Simulation summary

We ran rev-vdW-DF2 on SiH2(NEt2)2 adsorbed on TiN(111), with a full layer of O in the places of the next N (coverage 0.68 per nm², intact) (remark: an idealized termination; at best metastable, as a reacted form is lower in r2SCAN+rVV10; a bond of the surface opens) and found that its d_min(N_ads-Ti_surf) is 2.14 Å.